Simulation summary

## CuAsTe in Pnma
r2SCAN+rVV10 results
electronic density of states near the Fermi level (within about 0.4 eV): 0.186 states/eV per atom